First-principles data

| Formula | Symmetry | Method | Result |
|---|---|---|---|
| ZnTiSb2O6 | Pm | r2SCAN | shortest Ti–O bond length 1.79 angstrom; shortest Zn–O bond length 1.91 angstrom; shortest Sb–O bond length 1.96 angstrom |
| orthorhombic Ir6 Si5 Zr3 | Pmmn, orthorhombic | r2SCAN | shortest Ir–Si bond length 2.33 angstrom; shortest Zr–Si bond length 2.82 angstrom; shortest Zr–Ir bond length 2.84 angstrom |